First-principles data

Crystal	Case	Theory	Remark	O 1s XPS binding energy shift (initial-state approximation) referenced to the mean of all O sites in the defect-free film [eV]	Initial-state contribution to the O 1s binding energy shift, referenced to the same atom with no defect present [eV]
amorphous In-Ga-Zn oxide (In:Ga:Zn = 5:1:6)	O atom (neighbours Zn at 2.01 Å (which has 4 O), In at 2.09 Å (4 O), In at 2.24 Å (5 O), In at 2.28 Å (6 O); 2.61 Å from the defect) at an O vacancy (charge 0; the missing O was bonded to 3 In and 1 Zn; nearest metals Zn at 1.6 Å, In at 2.1 Å, In at 2.3 Å, In at 2.8 Å and In at 2.9 Å)	r2SCAN	not checked against measurements; a learned potential made the glass; with the core hole its sign may differ	0.65	0.40
a-In–Ga–Zn–O with cation ratio In:Ga:Zn = 1:3:6	O atom (bonded to 1 In, 2 Ga and 1 Zn; 2.99 Å from the defect) at an O vacancy holding two H (charge 0; as two H on metals; the missing O was bonded to 3 In and 1 Zn; nearest metals Zn at 2.3 Å, In at 2.3 Å, In at 2.4 Å, In at 2.5 Å and In at 3.0 Å)	r2SCAN	not checked against measurements; a learned potential made the glass; with the core hole its sign may differ	0.65	0.01
InGaZnO$_4$ in the amorphous state	O atom (bonded to 1 Ga and 2 Zn; 1.65 Å from the defect) at interstitial H (charge +1; as a hydroxyl; nearest metals Zn at 2.6 Å, In at 2.6 Å, Ga at 2.6 Å, In at 2.7 Å and Zn at 2.8 Å)	r2SCAN	not checked against measurements; a learned potential made the glass; includes a lasting rearrangement of the glass; without the cell's charged background, about 0.2 eV higher per unit of positive charge; with the core hole its sign may differ	-0.42	-0.08
amorphous ternary oxide containing gallium and zinc in a mole ratio of 5 to 1	O atom (bonded to 3 Ga; 3.73 Å from the defect) at an O vacancy holding two H (charge +2; as one H on metal and a hydroxyl; the missing O was bonded to 3 Ga; nearest metals Ga at 1.6 Å, Ga at 2.6 Å, Ga at 3.0 Å, Ga at 3.3 Å and Ga at 3.3 Å)	r2SCAN	not checked against measurements; a learned potential made the glass; without the cell's charged background, about 0.2 eV higher per unit of positive charge; with the core hole its sign may differ	0.05	0.30
amorphous ternary oxide containing indium and gallium in a mole ratio of 1 to 5	O atom (bonded to 1 In and 2 Ga; 3.09 Å from the defect) at interstitial H (charge -1; as a hydroxyl; nearest metals Ga at 2.6 Å, Ga at 2.7 Å, Ga at 2.8 Å, Ga at 2.9 Å and Ga at 3.0 Å)	r2SCAN	not checked against measurements; a learned potential made the glass; metals trap two of the electrons, and in HSE06 such forms are almost never as stable as charge +1; includes a lasting rearrangement of the glass; without the cell's charged background, about 0.2 eV higher per unit of positive charge; with the core hole its sign may differ	-0.15	-0.37
amorphous In-Ga oxide (In:Ga = 1:2)	O atom (bonded to 3 Ga; 3.87 Å from the defect) at interstitial H (charge +1; as a hydroxyl; nearest metals Ga at 2.4 Å, Ga at 2.5 Å, In at 2.5 Å, Ga at 2.6 Å and In at 2.8 Å)	r2SCAN	not checked against measurements; a learned potential made the glass; without the cell's charged background, about 0.2 eV higher per unit of positive charge; with the core hole its sign may differ	0.42	0.25
amorphous Ga2O3	O atom (bonded to 3 Ga; 2.90 Å from the defect) at interstitial H (charge -1; as H on metal; nearest metals Ga at 1.6 Å, Ga at 1.8 Å, Ga at 2.8 Å, Ga at 2.8 Å and Ga at 3.0 Å)	r2SCAN	not checked against measurements; a learned potential made the glass; usually not the lowest form at this charge; includes a lasting rearrangement of the glass; without the cell's charged background, about 0.2 eV higher per unit of positive charge; with the core hole its sign may differ	0.41	0.04
a-In–Ga–Zn–O with cation ratio In:Ga:Zn = 1:4:1	O atom (bonded to 2 Ga and 1 Zn; 2.75 Å from the defect) at interstitial H (charge -1; as H on metal; nearest metals In at 1.7 Å, Ga at 2.6 Å, In at 2.7 Å, Ga at 2.8 Å and Zn at 2.8 Å)	r2SCAN	not checked against measurements; a learned potential made the glass; usually not the lowest form at this charge; without the cell's charged background, about 0.2 eV higher per unit of positive charge; with the core hole its sign may differ	0.31	-0.15